Rb2KAu3Bi2 (R-3m) | PBEsol | mean electron mass 0.23 m_e